First-principles data

CCHCHCHCHC* on N-precovered Ir(111), 3.9 N nm⁻², 1.03 nm² cell by rev-vdW-DF2 (remark: the layer rearranges into a higher form than its reference, and a lower one may exist) → q_ads (Bader) -0.60 e, ΔΦ (after minus before adsorption) -0.95 eV, ω_max of the adsorbate (harmonic) 3048 cm⁻¹